the transition state of the gas-phase oxidative addition Rh(acac) + NH3 → RhH(acac)(NH2), singlet path; acac: acetylacetonate / ωB97X-D3(BJ) / imag. freq. (abs. value) 936 cm⁻¹ / Hirshfeld group charge Q of the atoms originating from the first reactant 0.15 e
the transition state of the gas-phase oxidative addition Mo(CO)5 + HCl → MoHCl(CO)5, singlet path / ωB97X-D3(BJ) / imag. freq. (abs. value) 860 cm⁻¹ / carbon–hydrogen interatomic distance for the additional bond joining the reactants 1.81 Å / C-H MBO (additional reactant–reactant bond) 0.12 / Hirshfeld group charge Q of the atoms originating from the first reactant 0.18 e
transition state of the gas-phase reaction MoOF4 + B(OH)(OSiH3)2 → Mo(OB(OSiH3)2)(OH)F4, singlet path; second reactant: a molecular model of boron's hydroxyl; surface modeled: silica / ωB97X-V / imag. freq. (abs. value) 1261 cm⁻¹ / Hirshfeld group charge Q of the atoms originating from the first reactant 0.04 e
the transition state of the gas-phase ligand exchange HfCl4 + SiH2I2 → HfCl3I + SiH2ClI, singlet path / ωB97X-D3(BJ) / imag. freq. (abs. value) 115 cm⁻¹ / Hirshfeld group charge Q of the atoms originating from the first reactant -0.06 e
MoCl5 + SiF(OSiH3)3 → MoCl4F + SiCl(OSiH3)3 transition state (gas phase), doublet path; second reactant: a molecular model of a fluoride; surface modeled: silica / ωB97X-D3(BJ) / imag. freq. (abs. value) 110 cm⁻¹ / Hirshfeld group charge Q of the atoms originating from the first reactant 0.13 e / spin density summed over the first reactant's atoms 0.99
the transition state of the gas-phase oxidative addition PtCl2(CO) + CH3OH → PtH(CH3O)Cl2(CO), singlet path / ωB97X-D3(BJ) / imag. freq. (abs. value) 723 cm⁻¹ / carbon–oxygen interatomic distance for the additional bond joining the reactants 3.85 Å / C-O MBO (additional reactant–reactant bond) 0.14 / chlorine–hydrogen interatomic distance for the additional bond joining the reactants 1.80 Å / Cl-H MBO (additional reactant–reactant bond) 0.31 / Hirshfeld group charge Q of the atoms originating from the first reactant 0.18 e
transition state of the gas-phase ligand exchange Ru(EtCp)(dmpd) + Al(CH3)3 → Ru(dmpd)(CH3) + Al(EtCp)(CH3)2, singlet path, step 1 of 2; dmpd: 2,4-dimethylpentadienyl / ωB97X-D3(BJ) / imag. freq. (abs. value) 135 cm⁻¹ / Hirshfeld group charge Q of the atoms originating from the first reactant 0.28 e
transition state of the gas-phase abstraction Ru(C2H5)Cp(CO)2 + NH2 → Ru(CH3CH)Cp(CO)2 + NH3, along the doublet reaction coordinate / ωB97X-D3(BJ) / imag. freq. (abs. value) 1435 cm⁻¹ / Hirshfeld group charge Q of the atoms originating from the first reactant 0.09 e / spin density summed over the first reactant's atoms 0.45
the transition state of the gas-phase reaction Hf(CH3O)(MeCp)2(CH3) + HOSiH2OSiH2OH → Hf(OSiH2OSiH2OH)(CH3O)(MeCp)2 + CH4, singlet path; second reactant: a molecular model of a pair of neighbouring silanols; surface modeled: silica / ωB97X-D3(BJ) / imag. freq. (abs. value) 364 cm⁻¹ / hafnium–hydrogen interatomic distance for the additional bond joining the reactants 2.23 Å / Hf-H MBO (additional reactant–reactant bond) 0.15 / Hirshfeld group charge Q of the atoms originating from the first reactant 0.15 e
transition structure of the gas-phase HfCl4 + Si(OH)(OSiH3)3 → Hf(OSi(OSiH3)3)Cl3 + HCl reaction, singlet path; second reactant: a molecular model of a lone silanol; surface modeled: silica / ωB97X-D3(BJ) (remark: another of the model's groups binds in the highest saddle, which may lie too low) / imag. freq. (abs. value) 475 cm⁻¹ / hafnium–oxygen interatomic distance for the additional bond joining the reactants 2.32 Å / Hf-O MBO (additional reactant–reactant bond) 0.30 / Hirshfeld group charge Q of the atoms originating from the first reactant 0.00 e
transition state of the gas-phase reaction Ru(EtCp)(dmpd) + Si(OH)4 → Ru(OSi(OH)3)(dmpd) + EtCpH, singlet path; second reactant: a molecular model of a silanol, in a model with no Si-H; surface modeled: silica; EtCpH: 1-ethylcyclopentadiene, dmpd: 2,4-dimethylpentadienyl / ωB97X-D3(BJ) / imag. freq. (abs. value) 1207 cm⁻¹ / Hirshfeld group charge Q of the atoms originating from the first reactant 0.17 e
transition state of the gas-phase oxidative addition Ir(acac)(CO) + CH4 → IrH(acac)(CH3)(CO), singlet path, step 2 of 2; acac: acetylacetonate / ωB97X-D3(BJ) / imag. freq. (abs. value) 564 cm⁻¹ / Hirshfeld group charge Q of the atoms originating from the first reactant -0.07 e
transition state for gas-phase oxidative addition of H2O to IrCl(CO)3 to give IrH(OH)Cl(CO)3, singlet pathway / ωB97X-D3(BJ) / imag. freq. (abs. value) 1403 cm⁻¹ / Hirshfeld group charge Q of the atoms originating from the first reactant 0.08 e
transition state of the gas-phase abstraction Co(tmeda)Cl2 + H → Co(CH3N(CH3)CH2CHN(CH3)CH3)Cl2 + H2, triplet path; tmeda: tetramethylethylenediamine / ωB97X-D3(BJ) (remark: spin-contaminated) / imag. freq. (abs. value) 1076 cm⁻¹ / cobalt–hydrogen interatomic distance for the additional bond joining the reactants 1.74 Å / Co-H MBO (additional reactant–reactant bond) 0.38 / Hirshfeld group charge Q of the atoms originating from the first reactant 0.01 e / spin density summed over the first reactant's atoms 2.16
transition state of the gas-phase oxidative addition Rh(hfac)(CO) + NH3 → RhH(hfac)(NH2)(CO), singlet path; hfac: hexafluoroacetylacetonate / ωB97X-D3(BJ) / imag. freq. (abs. value) 891 cm⁻¹ / Hirshfeld group charge Q of the atoms originating from the first reactant 0.08 e
the transition state of the gas-phase ligand exchange Cu(acac)2 + SiH2Cl2 → CuH(acac) + SiHCl2OC(CH3)(CHC(CH3)(O)), doublet path; acac: acetylacetonate / ωB97X-D3(BJ) / imag. freq. (abs. value) 35 cm⁻¹ / copper–silicon interatomic distance for the additional bond joining the reactants 2.64 Å / Cu-Si MBO (additional reactant–reactant bond) 0.27 / Hirshfeld group charge Q of the atoms originating from the first reactant 0.31 e / spin density summed over the first reactant's atoms 0.90